Computed values

Cu on Ga's site near the interface of amorphous SiO2 on amorphous InGaZnO4, 2.8 Å into the amorphous InGaZnO4 from interface 1 / HISS (remark: one site in one model; the glass itself may hold the carrier; includes a wider rearrangement of the stack) / ε(-1/-2) − E_VBM, a-InGaZnO4 3.47 eV